Computed values

Compound; Space group; Functional; Result
orthorhombic CoTiW2S6; No. 63; r2SCAN+rVV10; net spin moment 0.00 μB/atom
rhombohedral (CO2)3(Cl2); No. 167; the RPA on formation and cohesion (on r2SCAN's orbitals); "RPA-calculated E_form -1.13 eV per atom; RPA atomization energy per atom 4.62 eV per atom"